First-principles data

Np$_{2}$ScRb$_{3}$S$_{6}$ in C2/m / r2SCAN+rVV10 shifted to the HSE06 gap / n(589 nm, E ⊥ ab): 2.26 / refractive index n along [010] at λ = 589 nm: 2.89 / index of refraction along a at a wavelength of 589 nm: 2.91